Simulation summary

With r²SCAN, we obtain for Ta4WCr (P4/mmm) a minimum optical phonon frequency ω_min at the Γ point (imaginary modes negative) of 29.92 cm^-1. With TASK, we obtain for MnGaSn (I4mm, tetragonal) (in the MnAlSn lattice) a calculated minimum direct band gap of 0.695 eV.